1. cubic IrCo₃ (#221): PBEsol bulk elastic modulus 227 GPa
2. Ta2NbC3 (P-3m1): PET-OMat-S (machine-learned potential) bulk elastic modulus 304 GPa
3. cubic Si₇Ge (#215): WC bulk elastic modulus 88 GPa
4. cubic platinum (#225): PBEsol bulk elastic modulus 288 GPa [experiment: bulk modulus = 278.3 GPa (fcc)]
5. cubic Na₄Br₃F (#221): vdW-DF-cx bulk elastic modulus 23 GPa
6. rhombohedral Al₃ScO₆ (#146): MACE-MPA-0 (machine-learned potential) bulk elastic modulus 204 GPa
7. tetragonal Zn₂SeS (#115): SevenNet-l3i5 (machine-learned potential) bulk elastic modulus 65 GPa
8. orthorhombic AlGaSbAs (#24): PBEsol bulk elastic modulus 61 GPa
9. trigonal CdMg₃O₄ (#156): PBEsol bulk elastic modulus 114 GPa
10. orthorhombic TiZr₂HfN₂ (#38): PBEsol bulk elastic modulus 197 GPa
11. rhombohedral LaAsI₆ (#146): PBE+D3(BJ) bulk elastic modulus 12 GPa
12. tetragonal In₅P₃As₂ (#119): PBE bulk elastic modulus 55 GPa
13. rhombohedral MgCaGe₂Si₂ (#160): PBEsol bulk elastic modulus 61 GPa
14. orthorhombic SiGeCO₂ (#20): MACE-MPA-0+D3(BJ) (machine-learned potential) bulk elastic modulus 64 GPa
15. monoclinic Sn₂Ge₂TeSe₃ (#8): MACE-MPA-0 (machine-learned potential) bulk elastic modulus 26 GPa
16. Fe4CoNi3Al8 (Pm-3m): PBE bulk elastic modulus 164 GPa
17. AlInGa8Sb10 (Pm): PET-OMat-S (machine-learned potential) bulk elastic modulus 43 GPa
18. monoclinic ZnMg₃Ge₄O₁₂ (#5): MACE-MPA-0 (machine-learned potential) bulk elastic modulus 115 GPa
19. trigonal MoSi₂C₃ (#156): PET-MAD-S 1.6 (machine-learned potential) bulk elastic modulus 212 GPa
20. CsRbLiInCl6 (F-43m): MACE-MPA-0 (machine-learned potential) bulk elastic modulus 21 GPa
21. orthorhombic WTiGe₂Si₂ (#22): PBEsol bulk elastic modulus 169 GPa
22. monoclinic Ga₂RbCsS₄ (#5): PBE bulk elastic modulus 14 GPa
23. rhombohedral ZnMgSi₂O₆ (#146): rigid-ion Morse (force field) bulk elastic modulus 194 GPa
24. orthorhombic Hf₂MgO₅ (#63): PBEsol bulk elastic modulus 161 GPa
25. monoclinic AlGaIn₃PAs₄ (#8): PET-OMat-S (machine-learned potential) bulk elastic modulus 55 GPa
26. trigonal Mn₈Zr₃Hf (#156): PET-OMat-S (machine-learned potential) bulk elastic modulus 143 GPa
27. NaCuCl2 (P3m1): PBE bulk elastic modulus 27 GPa
28. monoclinic Cd₆SeSTe₄ (#8): Stillinger-Weber (force field) bulk elastic modulus 47 GPa
29. orthorhombic NiPdPtFe (#47): PET-OMat-S (machine-learned potential) bulk elastic modulus 141 GPa
30. cubic Nb₃Ti (#225): MACE-MPA-0 (machine-learned potential) bulk elastic modulus 133 GPa
31. rhombohedral GaAl₃SbAs₃ (#160): r2SCAN bulk elastic modulus 69 GPa
32. tetragonal Pt₃Te₂ (#139): PBE+D3(BJ) bulk elastic modulus 72 GPa